Au1 Ba1 Mg1 Si2 (#22) | DFT-LDA | electronic DOS in a window of about ±0.4 eV centered on the Fermi energy 0.297 states/eV per atom